Within r2SCAN, Ag transport along the (10-12)/[1-210] symmetric tilt grain boundary in hexagonal close-packed Ru (remark: this method missed its lab check) is found to have an activation enthalpy of diffusion in the [1-210] direction, including any defect formation enthalpy of 3.68 eV, an activation enthalpy of diffusion in the [10-1-1] direction, including any defect formation enthalpy of 4.35 eV, an activation energy difference relative to bulk diffusion, along the easiest direction of -1.12 eV and a difference between grain-boundary and bulk activation energies plus segregation energy (lowest-barrier direction) of -1.75 eV.
Within RPBE, Cl grain boundary diffusion along the Σ9 (221)[1-10] symmetric tilt boundary in fcc Ir (remark: the same calculation in r2SCAN missed its lab check) is found to have an activation enthalpy of diffusion in the [1-10] direction, including any defect formation enthalpy of 2.15 eV, an activation enthalpy of diffusion in the [11-4] direction, including any defect formation enthalpy of 2.55 eV, an activation energy difference relative to bulk diffusion, along the easiest direction of -0.83 eV and a difference between grain-boundary and bulk activation energies plus segregation energy (lowest-barrier direction) of -2.43 eV.